Relaxed structures from a DFT study of a Si vacancy near the interface of SiO2 on Si(111)

They can include metastable forms and reference structures, such as a clean host or a free molecule. Learned potentials proposed many of the starting structures, and made any amorphous part.

A periodic cell (H6O85Si181, charge +1, net moment 1 μB), relaxed in r2SCAN:
272
Lattice="11.5491 0 0 0 13.3358 0 -0.2515 0.7446 30.4363" pbc="T T T"
Si 9.527 3.735 0.522
Si 7.632 0.27 0.63
Si 1.955 3.536 0.711
Si 5.716 3.744 0.749
Si 0.068 7.026 0.722
Si 3.733 7.047 0.721
Si 9.598 10.343 0.653
Si 5.606 10.413 0.675
Si 11.509 0.381 0.828
Si 7.63 6.949 0.828
Si 3.757 0.516 0.895
Si 1.855 10.654 1.191
Si 7.597 9.252 1.33
Si 7.651 2.547 1.356
Si 11.436 2.636 1.405
Si 1.902 5.798 1.47
Si 9.632 5.916 1.461
Si 3.741 9.276 1.538
Si 11.511 9.27 1.52
Si 9.569 12.548 1.474
Si 5.676 12.601 1.48
Si 5.663 5.941 1.562
Si 3.883 2.669 1.699
Si 1.881 12.919 2.122
Si 7.633 2.482 3.746
Si 7.609 9.159 3.731
Si 11.468 2.489 3.756
Si 1.865 5.776 3.83
Si 9.581 5.784 3.808
Si 5.686 12.519 3.824
Si 9.546 12.504 3.82
Si 5.664 5.822 3.886
Si 3.758 9.125 3.862
Si 11.444 9.123 3.853
Si 3.781 2.482 3.968
Si 1.837 1.157 4.285
Si 5.736 1.381 4.647
Si 9.553 1.39 4.587
Si 7.631 4.699 4.578
Si 11.496 4.678 4.631
Si 1.83 8.004 4.621
Si 9.511 8.01 4.605
Si 5.723 8.055 4.646
Si 7.627 11.347 4.609
Si 3.762 4.707 4.711
Si 3.901 11.29 4.69
Si 11.392 11.312 4.668
Si 1.832 1.216 6.777
Si 9.549 1.352 6.947
Si 7.632 4.682 6.94
Si 5.723 1.343 6.989
Si 3.768 4.675 7.029
Si 11.483 4.666 6.97
Si 1.844 7.996 6.969
Si 5.704 8.018 6.992
Si 9.53 8.003 6.969
Si 7.625 11.344 6.965
Si 11.456 11.339 6.992
Si 3.757 11.351 7.012
Si 3.768 0.245 7.745
Si 11.463 0.224 7.742
Si 1.843 3.475 7.668
Si 9.547 3.571 7.742
Si 7.639 0.227 7.76
Si 5.719 3.571 7.753
Si 3.769 6.903 7.775
Si 7.618 6.891 7.78
Si 11.47 6.894 7.757
Si 1.827 10.211 7.761
Si 5.715 10.231 7.779
Si 9.535 10.217 7.78
Si 1.847 3.517 10.051
Si 5.729 3.564 10.098
Si 9.548 3.572 10.092
Si -0.066 6.896 10.114
Si 3.776 6.894 10.119
Si 7.617 6.898 10.143
Si 1.827 10.21 10.113
Si 5.697 10.239 10.137
Si 9.548 10.229 10.143
Si 3.765 13.575 10.122
Si 7.63 13.551 10.111
Si 11.459 13.558 10.112
Si -0.09 2.449 10.871
Si 7.644 2.436 10.884
Si 3.793 2.481 10.871
Si 1.858 5.75 10.871
Si 5.687 5.771 10.916
Si 9.559 5.793 10.89
Si 3.761 9.118 10.885
Si 7.627 9.126 10.928
Si 1.834 12.431 10.874
Si 5.699 12.46 10.919
Si 9.531 12.451 10.945
Si -0.091 9.102 10.95
Si 7.661 2.429 13.234
Si -0.084 2.452 13.219
Si 3.81 2.509 13.223
Si 1.874 5.764 13.248
Si 9.578 5.799 13.238
Si 3.76 9.118 13.224
Si 1.827 12.412 13.223
Si 5.684 5.76 13.276
Si -0.102 9.095 13.328
Si 7.633 9.133 13.291
Si 5.699 12.457 13.29
Si 9.504 12.455 13.325
Si 1.882 1.337 13.837
Si 7.66 4.662 13.943
Si 5.71 1.372 14.014
Si -0.057 4.666 14.021
Si 1.864 7.987 14.043
Si 5.69 8.007 13.962
Si 3.763 11.326 14.023
Si 9.572 1.353 14.115
Si 9.507 7.979 14.144
Si 11.427 11.338 14.067
Si 3.763 4.69 14.181
Si 7.585 11.326 14.184
Si 1.924 1.314 16.12
Si 7.691 4.626 16.258
Si 5.689 8.006 16.28
Si 5.707 1.382 16.358
Si -0.021 4.681 16.37
Si 1.88 8 16.403
Si 3.733 11.314 16.372
Si 11.368 11.33 16.426
Si 9.603 1.374 16.513
Si 9.471 7.914 16.545
Si 3.769 4.7 16.633
Si 7.539 11.302 16.612
Si 3.792 13.555 17.031
Si 1.812 3.419 17.15
Si 1.761 10.242 17.093
Si 0.067 13.588 17.068
Si 5.797 3.607 17.163
Si 9.617 3.646 17.241
Si 7.443 6.753 17.18
Si -0.04 6.895 17.172
Si 7.599 13.615 17.17
Si 3.846 7.016 17.32
Si 5.547 10.123 17.285
Si 9.482 10.138 17.318
H 3.74 13.598 18.511
O 0.556 13.753 18.644
O 1.528 2.963 18.726
O 6.907 6.424 18.731
O 1.653 10.283 18.725
O 7.399 0.506 18.791
O 6.137 3.832 18.771
O 9.739 3.882 18.878
O 4.127 7.404 18.925
O 5.229 9.817 18.896
O 9.54 9.946 18.967
Si 0.148 6.809 19.507
Si 1.192 1.605 19.55
Si 6.56 5.122 19.671
H 1.178 5.825 19.914
Si 4.525 8.695 19.869
O 10.219 6.273 20.017
O 0.573 8.279 20.102
O 7.929 11.65 20.098
Si 9.527 4.804 20.209
Si 1.601 9.545 20.155
Si 8.006 13.259 20.157
O 2.524 1.069 20.288
O 9.534 13.737 20.316
Si 8.882 10.374 20.384
O 7.933 4.85 20.479
O 3.125 9.162 20.533
O 0.098 1.898 20.695
O 5.312 5.314 20.697
O 5.526 8.46 21.143
O 7.984 9.216 21.058
O 1.096 10.637 21.223
Si 10.614 0.88 21.413
O 10.029 10.743 21.439
O 7.198 13.818 21.405
O 10.194 4.174 21.519
O 4.756 1.405 21.558
Si 3.156 1.47 21.712
O -0.148 12.913 21.947
Si -0.131 11.3 22.02
O 2.708 2.98 22.114
Si 6.707 9.135 22.053
Si 5.19 5.478 22.305
Si 6.023 0.883 22.398
O 9.951 1.772 22.599
O 1.422 6.962 22.58
O 6.306 10.606 22.601
O 6.646 6.055 22.691
O 3.951 6.435 22.757
Si 10.425 3.314 22.854
O 2.626 13.802 22.88
H 0.657 7.4 22.961
O 5.098 4.096 23.145
O 0.41 3.299 23.273
O 5.563 12.967 23.279
O 6.594 1.996 23.406
Si 1.98 3.393 23.509
O 7.094 8.381 23.455
Si 2.551 6.386 23.591
O -0.008 10.862 23.558
Si 6.04 11.561 23.872
O 2.35 4.853 24.015
Si 7.027 6.868 24.019
O 9.684 4.003 24.096
Si 5.997 3.257 24.193
Si 2.296 0.753 24.452
O 8.429 6.314 24.643
O 2.421 2.347 24.664
O 4.832 11.048 24.809
O 7.341 11.764 24.836
O 0.776 13.683 24.791
O 7.236 4.039 24.852
O 2.301 10.929 24.924
H 9.886 13.162 24.939
O 2.414 7.161 25.019
Si 0.725 10.609 24.96
Si 8.664 4.749 25.065
O 5.803 6.594 25.073
O 0.612 9.041 25.286
O 5.053 2.824 25.432
O 3.349 13.277 25.371
Si 3.559 11.683 25.577
Si 11.127 13.091 25.707
Si 1.509 7.965 26.085
O 0.023 11.561 26.061
Si 7.548 12.011 26.424
O 9.182 4.641 26.6
Si 5.759 6.26 26.661
O 7.525 13.582 26.806
O 8.953 11.345 26.883
Si 5.112 3.247 26.988
O 0.387 7.169 26.972
O 5.829 4.701 27.08
O 10.937 13.915 27.085
O 7.078 7.021 27.162
O 2.521 8.633 27.163
O 3.763 11.444 27.17
O 4.399 6.804 27.316
O 6.38 11.306 27.262
O 3.671 3.332 27.685
O 1.581 1.828 27.829
O 5.899 2.107 27.811
O 8.448 2.458 27.805
O 10.651 9.421 27.767
Si 9.422 3.722 27.91
Si 7.31 1.353 27.959
O 10.907 3.095 27.985
Si 3.797 8.119 28.012
O 4.946 9.247 28.023
Si 5.033 10.858 27.986
Si 0.016 1.621 28.132
O 9.508 7.091 28.105
Si 10.94 7.84 28.064
Si 9.327 10.314 28.066
O 8.09 9.272 28.225
Si 8.002 7.659 28.283
Si 2.656 2.641 28.712
O 9.17 4.517 29.307
O 9.49 11.14 29.447
O 7.382 14.044 29.443
O 0.049 7.711 29.532
O 3.371 7.768 29.523
O 5.064 11.384 29.508
O -0.157 1.005 29.628
O 1.946 3.844 29.566
O 3.322 1.528 29.708
H 5.303 4.499 29.707
O 7.3 7.275 29.675
H 1.612 11.859 30.201

A periodic cell (H6O85Si181), relaxed in r2SCAN:
272
Lattice="11.5491 0 0 0 13.3358 0 -0.2515 0.7446 30.4363" pbc="T T T"
Si 9.475 3.729 0.514
Si 7.603 0.277 0.623
Si 1.941 3.562 0.706
Si 5.708 3.858 0.742
Si 11.501 6.917 0.695
Si 9.465 10.34 0.661
Si 11.483 0.415 0.832
Si 7.574 6.992 0.849
Si 3.614 7.223 0.811
Si 5.418 10.427 0.768
Si 3.796 0.612 0.89
H 0.898 9.906 0.876
Si 7.605 2.556 1.343
Si 11.399 2.677 1.391
Si 7.465 9.28 1.371
Si 1.858 5.818 1.466
Si 9.534 5.87 1.477
Si 11.319 9.116 1.453
Si 5.656 12.623 1.491
Si 9.556 12.552 1.457
Si 5.592 6.05 1.591
Si 3.906 2.759 1.684
Si 3.544 9.43 1.843
Si 1.888 13.294 2.156
Si 2.165 11.261 3.158
Si 7.678 2.399 3.735
Si 11.464 2.563 3.751
Si 9.575 5.747 3.819
Si 1.909 5.752 3.832
Si 11.481 8.97 3.804
Si 7.665 9.149 3.764
Si 9.705 12.425 3.792
Si 5.777 12.463 3.839
Si 5.757 5.768 3.901
Si 3.862 2.536 3.959
Si 3.975 8.981 4.058
Si 1.863 1.349 4.257
Si 0.093 11.184 4.461
Si 5.763 1.334 4.632
Si 9.621 1.326 4.553
Si 7.676 4.597 4.576
Si 11.507 4.712 4.635
Si 9.536 7.95 4.587
Si 1.914 7.957 4.632
Si 7.739 11.359 4.587
Si 3.826 4.722 4.717
Si 5.89 7.928 4.731
Si 3.943 11.231 4.675
Si 1.883 1.232 6.742
Si 9.604 1.32 6.918
Si 7.679 4.648 6.942
Si 0.03 11.293 6.852
Si 7.698 11.323 6.945
Si 5.768 1.321 6.977
Si -0.026 4.656 6.974
Si 3.818 4.664 7.034
Si 1.891 7.961 6.978
Si 9.586 7.979 6.958
Si 3.829 11.328 7.007
Si 5.79 7.981 7.055
Si 3.805 0.227 7.719
Si 7.69 0.204 7.737
Si 1.887 3.468 7.661
Si 5.762 3.545 7.749
Si 9.595 3.536 7.729
Si 1.899 10.187 7.742
Si 9.635 10.216 7.706
Si -0.022 13.51 7.665
Si -0.035 6.874 7.767
Si 3.825 6.884 7.785
Si 7.694 6.854 7.805
Si 5.772 10.225 7.767
Si 1.891 3.507 10.042
Si 5.771 3.547 10.095
Si 9.595 3.547 10.082
Si -0.022 6.88 10.121
Si 3.823 6.879 10.124
Si 1.879 10.193 10.096
Si 5.76 10.223 10.12
Si 9.619 10.22 10.088
Si -0.038 13.526 10.054
Si 7.676 13.537 10.091
Si 3.806 13.564 10.1
Si 7.682 6.871 10.158
Si -0.044 2.417 10.844
Si 7.687 2.418 10.874
Si 3.832 2.465 10.864
Si 1.902 5.736 10.873
Si 5.735 5.755 10.913
Si 9.614 5.765 10.901
Si -0.041 9.092 10.936
Si 3.816 9.108 10.871
Si 7.693 9.117 10.899
Si 1.878 12.415 10.855
Si 5.742 12.447 10.898
Si 9.582 12.434 10.911
Si -0.047 2.433 13.198
Si 7.695 2.418 13.225
Si 3.842 2.499 13.216
Si 1.911 5.754 13.247
Si 9.619 5.781 13.244
Si 3.801 9.11 13.211
Si 1.86 12.402 13.207
Si 5.721 5.751 13.272
Si -0.064 9.088 13.315
Si 7.682 9.126 13.266
Si 5.734 12.45 13.271
Si 9.543 12.445 13.298
Si 1.916 1.325 13.834
Si 7.694 4.65 13.94
Si 5.734 8.003 13.947
Si 5.741 1.363 14.005
Si -0.018 4.646 14.017
Si 1.901 7.981 14.032
Si 3.797 11.32 14.008
Si 9.605 1.341 14.1
Si 9.546 7.969 14.134
Si -0.091 11.329 14.056
Si 3.799 4.681 14.18
Si 7.621 11.319 14.162
Si 1.945 1.308 16.12
Si 7.71 4.623 16.255
Si 5.717 8.006 16.27
Si 5.729 1.382 16.351
Si 0.005 4.672 16.367
Si 1.907 8.001 16.394
Si 3.756 11.313 16.358
Si 11.382 11.326 16.419
Si 9.624 1.371 16.502
Si 9.498 7.91 16.535
Si 3.792 4.697 16.634
Si 7.562 11.3 16.594
Si 3.814 13.552 17.029
Si 1.78 10.246 17.08
Si 0.083 13.584 17.064
Si 1.834 3.412 17.152
Si 5.819 3.606 17.169
Si 9.633 3.647 17.233
Si 7.466 6.753 17.174
Si -0.012 6.892 17.162
Si 7.618 13.612 17.16
Si 3.87 7.019 17.314
Si 5.567 10.124 17.272
Si 9.493 10.129 17.317
H 3.762 13.592 18.511
O 0.553 13.75 18.648
O 1.543 2.955 18.73
O 6.926 6.429 18.728
O 1.662 10.302 18.714
O 7.406 0.506 18.782
O 6.156 3.838 18.781
O 9.739 3.893 18.871
O 4.143 7.417 18.921
O 5.245 9.827 18.889
O 9.518 9.926 18.97
Si 0.16 6.825 19.497
Si 1.188 1.601 19.553
Si 6.574 5.135 19.673
H 1.184 5.845 19.928
Si 4.531 8.712 19.861
O 10.226 6.292 20
O 0.578 8.299 20.093
Si 1.604 9.566 20.143
O 7.927 11.652 20.094
Si 9.536 4.822 20.197
Si 7.992 13.261 20.155
O 2.51 1.06 20.307
O 9.513 13.753 20.337
Si 8.874 10.375 20.387
O 7.945 4.87 20.491
O 3.128 9.18 20.521
O 0.089 1.906 20.692
O 5.324 5.335 20.698
O 5.518 8.487 21.149
O 7.976 9.24 21.102
O 1.098 10.662 21.211
Si 10.602 0.9 21.421
O 10.034 10.755 21.424
O 7.156 13.8 21.394
O 10.22 4.192 21.498
O 4.729 1.409 21.586
Si 3.129 1.471 21.733
Si -0.132 11.315 22.013
O -0.163 12.93 21.956
O 2.67 2.979 22.13
Si 6.682 9.165 22.077
Si 5.17 5.496 22.303
Si 6.01 0.893 22.408
O 9.942 1.803 22.602
O 1.388 6.964 22.597
O 6.274 10.638 22.62
O 6.607 6.087 22.728
O 3.92 6.445 22.743
Si 10.405 3.351 22.852
O 2.598 13.805 22.902
H 0.636 7.415 22.986
O 5.075 4.107 23.133
O 0.379 3.337 23.31
O 5.563 13 23.329
O 6.604 2.029 23.376
Si 1.953 3.407 23.527
O 7.034 8.414 23.49
O -0.012 10.867 23.547
Si 2.531 6.397 23.599
Si 6.009 11.576 23.907
O 2.346 4.863 24.027
O 9.63 4.072 24.053
Si 6.956 6.904 24.064
Si 5.981 3.269 24.179
Si 2.261 0.764 24.472
O 2.385 2.359 24.681
O 8.36 6.356 24.686
O 4.791 11.068 24.833
O 0.742 13.69 24.802
O 7.201 4.063 24.853
O 2.269 10.953 24.948
O 7.292 11.742 24.894
H 9.85 13.182 24.947
O 2.399 7.177 25.025
Si 0.697 10.62 24.963
Si 8.623 4.784 25.066
O 5.716 6.639 25.105
O 0.592 9.051 25.283
O 5.034 2.806 25.404
O 3.317 13.298 25.395
Si 3.523 11.706 25.607
Si 11.088 13.101 25.718
Si 1.479 7.971 26.092
O -0.027 11.564 26.056
Si 7.511 12.034 26.474
O 9.173 4.649 26.583
Si 5.673 6.272 26.695
O 7.528 13.618 26.79
O 0.336 7.167 26.94
O 8.918 11.352 26.9
Si 5.069 3.24 26.962
O 5.761 4.703 27.049
O 10.911 13.923 27.096
O 7.007 7.001 27.189
O 2.471 8.632 27.189
O 3.72 11.476 27.198
O 4.336 6.799 27.421
O 6.338 11.418 27.383
O 3.624 3.335 27.639
O 1.557 1.837 27.831
O 5.862 2.11 27.793
O 8.405 2.493 27.8
O 10.613 9.409 27.807
Si 9.396 3.742 27.907
O 4.94 9.263 27.901
Si 7.282 1.375 27.955
O 10.877 3.103 27.978
Si 3.764 8.17 28.049
Si 4.979 10.873 28.026
Si -0.007 1.634 28.139
O 9.443 7.088 28.051
Si 10.887 7.812 28.05
Si 9.279 10.303 28.075
O 8.032 9.27 28.17
Si 7.948 7.661 28.28
Si 2.635 2.661 28.705
O 9.14 4.545 29.293
O 7.357 14.053 29.429
O -0.014 7.587 29.507
O 9.397 11.125 29.456
O -0.165 1.023 29.631
O 1.931 3.866 29.556
O 3.37 8.004 29.598
O 4.887 11.265 29.58
O 3.34 1.572 29.693
H 5.319 4.592 29.696
O 7.28 7.313 29.692

A periodic cell (H6O85Si181, charge -2), relaxed in r2SCAN:
272
Lattice="11.5491 0 0 0 13.3358 0 -0.2515 0.7446 30.4363" pbc="T T T"
Si 7.611 0.253 0.628
Si 11.397 0.346 0.61
Si 9.58 3.676 0.568
Si 3.798 0.459 0.718
Si 1.965 3.507 0.742
Si 5.65 3.668 0.838
Si 0.082 7.058 0.805
Si 3.709 7.103 0.817
Si 5.537 10.348 0.774
Si 9.614 10.27 0.752
Si 7.613 6.894 0.881
Si 1.853 12.492 0.892
Si 7.649 2.52 1.374
Si 7.572 9.195 1.387
Si 11.479 2.53 1.46
Si 1.902 5.77 1.504
Si 9.643 5.878 1.484
Si 9.535 12.509 1.458
Si 5.674 12.568 1.478
Si 5.627 5.898 1.601
Si 0.031 9.287 1.663
Si 3.639 9.303 1.729
Si 3.811 2.53 1.771
Si 1.835 10.879 2.576
Si 0.024 2.368 3.841
Si 7.653 2.372 3.768
Si 9.58 5.693 3.837
Si 7.616 9.093 3.79
Si 5.639 12.421 3.832
Si 9.587 12.395 3.807
Si 1.879 5.727 3.87
Si 5.698 5.721 3.927
Si 3.884 9.026 4.012
Si 11.368 8.993 3.958
Si 3.706 2.368 4.061
Si 0.038 11.277 4.413
Si 3.618 11.324 4.433
Si 1.846 0.975 4.542
Si 5.715 1.296 4.627
Si 9.591 1.293 4.566
Si 7.646 4.58 4.581
Si 11.505 4.593 4.628
Si 1.852 7.959 4.635
Si 7.617 11.328 4.565
Si 3.772 4.62 4.713
Si 5.778 7.919 4.706
Si 9.468 7.891 4.654
Si -0.025 11.345 6.815
Si 3.732 11.355 6.839
Si 1.843 1.315 6.892
Si 9.57 1.312 6.936
Si 7.634 11.321 6.927
Si 5.723 1.307 6.979
Si -0.054 4.651 6.979
Si 3.782 4.664 7.04
Si 7.647 4.651 6.951
Si 1.856 7.975 6.978
Si 5.738 7.994 7.037
Si 9.529 7.978 7.004
Si -0.059 0.195 7.725
Si 3.759 0.212 7.73
Si 7.647 0.199 7.738
Si 5.727 3.539 7.747
Si 9.562 3.535 7.734
Si 1.845 10.22 7.698
Si 9.592 10.241 7.686
Si 5.671 10.256 7.699
Si 1.853 3.517 7.755
Si 3.787 6.89 7.781
Si 7.632 6.86 7.821
Si 11.477 6.876 7.761
Si 1.858 3.544 10.107
Si 5.737 3.549 10.095
Si 9.562 3.553 10.087
Si -0.056 6.887 10.118
Si 3.787 6.886 10.123
Si 1.839 10.211 10.061
Si 5.701 10.24 10.073
Si 9.572 10.232 10.072
Si 7.639 13.537 10.094
Si 11.462 13.534 10.094
Si 3.782 13.554 10.106
Si 7.632 6.877 10.169
Si -0.08 2.431 10.869
Si 7.653 2.42 10.877
Si 3.803 2.464 10.873
Si 1.867 5.764 10.909
Si 5.693 5.756 10.921
Si 9.575 5.775 10.897
Si -0.079 9.108 10.915
Si 3.771 9.123 10.853
Si 7.638 9.136 10.876
Si 1.843 12.421 10.861
Si 5.71 12.445 10.908
Si 9.538 12.436 10.931
Si -0.075 2.447 13.218
Si 7.669 2.426 13.228
Si 3.821 2.504 13.225
Si 9.591 5.791 13.24
Si 3.769 9.124 13.197
Si 7.645 9.143 13.25
Si 1.835 12.412 13.21
Si 1.882 5.778 13.272
Si 5.69 5.759 13.278
Si -0.092 9.103 13.299
Si 5.713 12.454 13.281
Si 9.51 12.453 13.312
Si 1.89 1.335 13.846
Si 7.667 4.659 13.942
Si 5.701 8.017 13.938
Si 5.72 1.37 14.019
Si -0.048 4.663 14.031
Si 1.872 8.004 14.041
Si 3.771 11.328 14.011
Si 9.578 1.351 14.112
Si 9.516 7.986 14.113
Si -0.116 11.341 14.058
Si 3.771 4.691 14.189
Si 7.596 11.326 14.18
Si 1.93 1.324 16.133
Si 7.694 4.637 16.257
Si 5.697 8.027 16.26
Si 5.717 1.395 16.367
Si -0.016 4.687 16.382
Si 1.888 8.018 16.401
Si 3.742 11.323 16.359
Si 11.374 11.344 16.421
Si 9.609 1.387 16.512
Si 9.481 7.929 16.514
Si 3.773 4.714 16.641
Si 7.554 11.316 16.613
Si 3.802 13.56 17.035
Si 1.767 10.258 17.088
Si 0.07 13.601 17.08
Si 1.817 3.43 17.166
Si 5.801 3.626 17.174
Si 9.614 3.66 17.248
Si 7.454 6.777 17.154
Si -0.035 6.911 17.17
Si 7.609 13.631 17.182
Si 3.858 7.039 17.316
Si 5.558 10.142 17.274
Si 9.494 10.14 17.315
H 3.756 13.58 18.516
O 1.525 2.974 18.749
O 6.923 6.468 18.717
O 1.644 10.302 18.725
O 0.536 13.768 18.671
O 7.423 0.539 18.811
O 6.137 3.873 18.788
O 9.717 3.898 18.894
O 4.14 7.444 18.925
O 5.239 9.854 18.896
O 9.557 9.909 18.97
Si 0.152 6.827 19.502
Si 1.197 1.612 19.565
Si 6.558 5.181 19.659
H 1.187 5.847 19.909
Si 4.53 8.736 19.864
O 10.232 6.284 20.038
O 0.585 8.29 20.124
O 8.001 11.671 20.058
Si 9.512 4.827 20.217
Si 1.601 9.565 20.151
Si 8.031 13.276 20.165
O 2.543 1.074 20.283
Si 8.907 10.373 20.375
O 9.534 13.81 20.376
O 7.919 4.909 20.491
O 3.127 9.191 20.53
O 0.138 1.902 20.747
O 5.303 5.415 20.67
O 7.971 9.26 21.074
O 5.513 8.532 21.161
O 1.109 10.664 21.22
O 10.049 10.725 21.443
O 7.189 13.738 21.43
Si 10.636 0.906 21.468
O 10.148 4.171 21.53
O 4.776 1.381 21.557
Si 3.178 1.451 21.712
Si -0.121 11.292 22.038
O -0.165 12.906 21.975
O 2.718 2.947 22.147
Si 6.691 9.212 22.07
Si 5.17 5.556 22.278
Si 6.047 0.892 22.416
O 6.31 10.695 22.611
O 10.016 1.804 22.676
O 6.6 6.167 22.691
O 1.346 6.829 22.658
O 3.907 6.47 22.759
Si 10.431 3.372 22.891
O 2.67 13.758 22.862
O 5.113 4.138 23.051
H 0.592 7.269 23.056
O 6.645 2.072 23.323
O 0.426 3.448 23.264
O 5.604 13.042 23.394
Si 1.992 3.384 23.537
O 7.061 8.471 23.482
Si 2.541 6.347 23.649
O 0.016 10.814 23.56
Si 6.054 11.598 23.932
Si 6.986 6.952 24.036
Si 6.002 3.312 24.116
O 9.688 4.072 24.127
O 2.468 4.801 24.081
Si 2.272 0.693 24.419
O 8.404 6.393 24.612
O 0.751 13.577 24.648
O 2.338 2.285 24.668
O 7.214 4.123 24.775
O 4.826 11.061 24.825
O 7.345 11.74 24.909
H 9.863 13.069 24.867
Si 0.727 10.573 24.983
O 2.306 10.882 24.959
Si 8.63 4.831 25.06
O 5.771 6.68 25.094
O 2.385 7.129 25.065
O 5.03 2.848 25.315
O 0.605 9.009 25.313
O 3.303 13.248 25.383
Si 3.548 11.662 25.617
Si 11.11 13.061 25.627
Si 1.492 7.941 26.148
O 0.013 11.55 26.053
Si 7.551 12.041 26.5
O 9.065 4.757 26.607
Si 5.729 6.284 26.681
O 7.555 13.627 26.794
O 10.973 0.67 26.909
Si 5.05 3.256 26.887
O 5.771 4.705 26.992
O 0.368 7.154 27.028
O 8.948 11.373 26.969
O 7.074 6.986 27.189
O 2.51 8.618 27.204
O 3.756 11.448 27.204
O 6.358 11.396 27.349
O 4.379 6.799 27.374
O 3.566 3.34 27.49
O 10.918 3.22 27.648
O 5.875 2.133 27.686
O 8.43 2.527 27.763
O 10.627 9.402 27.756
Si 7.295 1.416 27.937
Si 9.417 3.787 27.867
O 4.969 9.242 27.918
Si -0.085 1.736 28.012
O 1.522 1.799 28.017
Si 5.022 10.852 28.04
Si 10.926 7.839 28.133
Si 3.803 8.137 28.064
Si 9.313 10.291 28.121
O 9.494 7.086 28.164
O 8.06 9.256 28.195
Si 7.981 7.645 28.324
Si 2.688 2.705 28.689
O 9.286 4.469 29.327
O 7.326 0.779 29.412
O 10.848 1.254 29.416
O 9.501 11.038 29.526
O 3.627 1.715 29.561
O 2.007 3.9 29.564
O 0.038 7.753 29.589
O 3.421 7.878 29.591
O 4.984 11.257 29.58
O 7.268 7.272 29.701
H 5.231 4.407 29.789
H 1.667 12.366 30.106
